{"formula": "clean TiN(100)", "case": "reaction [C4H7O]* + Mo(NtBu)2(NMe2)2 → NMe2* + [C4H7O]Mo(NtBu)2(NMe2)* (Mo(NtBu)2(NMe2)2 = bis(tert-butylimido)bis(dimethylamido)molybdenum) at a full inhibitor layer of butanal (bound by butanal → C4H7O* + ½ H2; 5.6 per nm²), less one molecule per cell,, cell footprint 1.78 nm²", "xc": "r²SCAN+rVV10", "remark": "an unconfirmed saddle", "reacting Mo-O distance at the transition state [Å]": 3.09, "reacting N-Ti distance at the transition state [Å]": 2.43, "reacting Mo-N distance at the transition state [Å]": 2.56}
{"formula": "amorphous SiO2 with 4.1 OH per 100 Å² of surface", "case": "reaction [C4H10O3P]* + Mo(cht)(CO)3 → [C4H10O3P]Mo(cht)(CO)2* + CO (Mo(cht)(CO)3 = tricarbonyl(cycloheptatriene)molybdenum) at a full inhibitor layer of butylphosphonic acid (bound by BuPO3H2 + OH* → PC4H10O3* + H2O; 3.4 per nm²), less one molecule per cell,, cell footprint 1.45 nm²", "xc": "r²SCAN+rVV10", "remark": "an unconfirmed saddle; one patch of a glass that a learned potential made; the slab has a lower form", "reacting Mo-O distance at the transition state [Å]": 2.31, "reacting Mo-C distance at the transition state [Å]": 2.63}
{"formula": "amorphous Al2O3 with 7.2 OH per nm²", "case": "reaction Mo(CO)6 → Mo(CO)5* + CO at a full inhibitor layer of hexafluoroacetylacetone (enol) (bound by Hhfac + OH* → C5HO2F6* + H2O; 2.7 per nm²), less one molecule per cell,, 1.11 nm² cell", "xc": "r²SCAN+rVV10", "remark": "an unconfirmed saddle; one patch of a glass that a learned potential made; the slab has a lower form", "reacting Mo-O distance at the transition state [Å]": 2.73, "reacting Mo-C distance at the transition state [Å]": 2.71}
{"formula": "clean Mo(110)", "case": "reaction [C2H5O]* + Mo(CO)6 → [C2H5O]Mo(CO)5* + CO at a full inhibitor layer of ethanol (bound by EtOH → C2H5O* + ½ H2; 5.9 per nm²), cell footprint 1.54 nm²", "xc": "r²SCAN+rVV10", "reacting Mo-O distance at the transition state [Å]": 3.09, "reacting Mo-C distance at the transition state [Å]": 2.70}